DFT results

| Crystal | Space group | Theory | Remark | net magnetic moment μ [μB per atom] |
|---|---|---|---|---|
| PrAu5Zn | P42/mmc | DFT (r2SCAN) | 4f moments left out | 0.00 |